Calculated properties

formula & space group & system & theory & remark & highest zone-center phonon frequency [cm-1] \\
\hline
L12 AuAg$_3$ & - & - & rev-vdW-DF2 & without LO-TO splitting & 165 \\
tetragonal NiCu$_2$ intermetallic & I4/mmm & -2.4% uniaxial strain parallel to [110] & DFT-r2SCAN & without LO-TO splitting & 258 \\